DFT results

Calculations on the reaction CH3CH(CH3)OH* → CH3CH(CH2)OH* + H* on Rh(111) precovered with 6.0 Cl per nm² (1.01 nm² cell) with r²SCAN+rVV10//rev-vdW-DF2 (remark: the same calculation in rev-vdW-DF2 missed its lab check on clean surfaces' barriers; any barrier to entering the layer is left out; the slab's lower magnetic state isn't used) yield an energy of the transition state relative to the gas-phase reactant of -0.25 eV.

Calculations on an O atom (bonded to 4 In and 1 Zn at 2.05 to 2.37 Å) in indium zinc oxide (amorphous, 5 In per 1 Zn) (defect-free, quenched sample 4) with LAK on r²SCAN geometries (remark: such values missed their lab check; a learned potential made the glass; the sign means little, as η is near 1) yield a quadrupole coupling C_Q of ¹⁷O of -1.71 MHz.

Calculations on intact adsorbed iPrOH on (100)-oriented Si0.5Ge0.5 with a bare surface (tilted dimers, p(2×2) superstructure) (coverage 0.82 per nm²) with r²SCAN on r²SCAN+rVV10 geometries (remark: one random arrangement of the alloy) yield a shift of the vacuum level by the adsorbate (relative to the adsorbate-free surface) of -0.77 eV.

Calculations on Si at the coincidence interface of Cu(111) with Ta-terminated rock-salt TaN(111) (one solute atom per 0.72 nm², matched at 13:9 surface cells, rotated by 13.9°, TaN strained by -2.3% and -2.3%) with r2SCAN meta-GGA (remark: not checked against measurements; an idealized interface, with no sites tried inside the TaN; the partner has distorted; the conductor would break within itself first) yield a free-surface segregation energy from a substitutional site in bulk Cu (negative if bound) (solute on the Cu fracture surface) of -0.43 eV.

With RPBE on r²SCAN geometries, we obtain for vacancy-assisted Cd migration in PtAl2 in Fm-3m, No. 225 (on Al's site, paired with a vacancy of Al) (remark: not checked against measurements) a solute-vacancy binding energy (positive if they attract) of 0.17 eV.

With LAK on r²SCAN geometries, we obtain for GaP:Se (F-43m, N_Se = 3.9×10²⁰ cm⁻³, 1.56% of P sites) (periodic array of neutral dopants, at the undoped r2SCAN lattice, no spin-orbit coupling) (remark: the same calculation in HSE06 missed its lab check) a computed change in the band gap on doping (between the host-like band edges) of -0.010 eV.

With RPBE at r²SCAN's lattice, we obtain for the C interstitial in cubic GaAs (charge 0, Cs but nearly C2v symmetry, local vibrational mode: the 2nd highest of 2) (remark: the ground state's spin is unsure) a harmonic wavenumber (64-site cell, one k-point) of 673 cm-1.

Calculations on substitutional S in Nb in Im-3m, No. 229 with DFT (PBEsol) (remark: this method missed its lab check) yield a lowest principal value of the elastic dipole (positive if it expands the crystal) of -6.2 eV, a middle principal value of the elastic dipole (positive if it expands the crystal) of -6.2 eV and a highest principal value of the elastic dipole (positive if it expands the crystal) of -1.4 eV.